Computed values

1. C14H16N2O6 [P-1], at 2 GPa: r²SCAN+D3(BJ) first-shell H bond distance (max.) 1.097 Å, relative change in volume ΔV/V_0 -9.474 %
2. C8H6I4 [P-1]: r²SCAN+D3(BJ) first-shell H bond distance (max.) 1.085 Å
3. C7H9N [Fdd2], at a pressure of 1.5 GPa: HSE06+D3 first-shell H bond distance (max.) 1.092 Å, relative change in volume ΔV/V_0 -10.17 %
4. Sn4H8N2S2 [C2/c], under biaxial strain of +1% in the (001) plane: r²SCAN+rVV10 first-shell H bond distance (max.) 1.719 Å, lattice strain Δd/d_0 of the (001) planes -0.446 %
5. C2H6Cl2SO [P2_1], at a pressure of 6 GPa: r²SCAN+D3(BJ) first-shell H bond distance (max.) 1.087 Å, relative change in volume ΔV/V_0 -22.61 %
6. C30H10F6N2O4S2 [P2_1/c], at a pressure of 4 GPa: r²SCAN+D3(BJ) first-shell H bond distance (max.) 1.080 Å, relative change in volume ΔV/V_0 -14.42 %
7. C10H7N3 [P-1], under biaxial strain of -1.2% in the (010) plane: r²SCAN+D3(BJ) first-shell H bond distance (max.) 1.083 Å, lattice strain Δd/d_0 of the (010) planes 0.957 %
8. C2H6Br5SeTa [Cmc21]: r²SCAN+D3(BJ) first-shell H bond distance (max.) 1.088 Å
9. C10H2Cl2O2S2 [P2_1/c], at a pressure of 2 GPa: r²SCAN+D3(BJ) first-shell H bond distance (max.) 1.078 Å, relative change in volume ΔV/V_0 -10.28 %
10. C6H16O14 [P-1]: HSE06+D3 first-shell H bond distance (max.) 1.001 Å
11. H6InGaN2F6 [Cm], under biaxial strain of -1% in the (001) plane: r2SCAN meta-GGA first-shell H bond distance (max.) 1.027 Å, lattice strain Δd/d_0 of the (001) planes 0.837 %
12. C14H10N4O4 [P-1]: HSE06+D3 first-shell H bond distance (max.) 1.083 Å